Calculated properties

formula  case  theory  remark  Bader charge of the reacting Si atom at the transition state [e]  Bader charge of the reacting O atom at the transition state [e]  Bader charge of the reacting Cl atom at the transition state [e]  Bader charge of the reacting H atom at the transition state [e]
α-cristobalite SiO2(101) with 4.9 Cl per nm²  etch step (*O)SiCl3 + HCl(g) → *OH + SiCl4(g) (HCl breaking the last Si-O back bond; once the site has reacted with 2 HCl), 1.63 nm² cell  r²SCAN+rVV10  charges from the smooth valence density  2.92  -1.57  -0.74  0.69